DFT results

1. amorphous HfO2 with 6.7×10¹⁴ OH/cm², reaction Hf(NMe2)4 → HfC8H24N4(H)* (in which the surface's O-H bond parts, with what it took from the surface in brackets; Hf(NMe2)4 = tetrakis(dimethylamido)hafnium) at a full inhibitor layer of methoxytrimethylsilane (bound by SiMe3(OMe) + H* → SiC3H9* + CH4O; 2.5 per nm²), less one molecule per cell,, 1.19 nm² cell: r2SCAN+rVV10 (remark: not checked against measurements; one patch of a glass that a learned potential made) reaction energy (from the separated reactants to the adsorbed products) -1.35 eV
2. Ni4Au2Si7 (C2/m), r2SCAN structure, axes b < c < a: PBEsol mean Fermi velocity 7.96 ×10⁵ m/s